Calculated properties

Task: estimate the HSE06 result for germanium substituting for zinc together with added hydrogen near the amorphous HfO2/amorphous InGaZn4O7 interface (z = 2.3 Å into amorphous InGaZn4O7, with z = 0 at interface 1) (remark: one site in one model; not checked against measurements).
Answer: Eb (positive if bound) vs. interstitial H 5.8 Å into amorphous InGaZn4O7, EF at the valence band maximum of amorphous InGaZn4O7 0.65 eV and hydrogen binding energy with respect to interstitial H 5.8 Å into amorphous InGaZn4O7 (positive = bound), Fermi level at the conduction-band minimum of amorphous InGaZn4O7 0.65 eV